Calculated properties

Hf₂GaSb₃ [P4̄m2] by DFT (PBEsol) -> density of states within about 0.4 eV of the Fermi level 0.366 states/eV per atom